| formula | system | functional | remark | adsorption energy, defined as E(adsorbate/surface) − E(surface) − E(free adsorbate) [eV] |
|---|---|---|---|---|
| AlCl3 on non-crystalline SiO2 with 4.1 F per nm² | 0.69 intact molecules per nm² | RPA@PBEsol//r²SCAN+rVV10 | not checked against measurements; one small patch, and a learned potential made the glass; counts from the monomer, though the vapour can be largely dimers; the surface is metastable, as it has a lower form | -0.70 |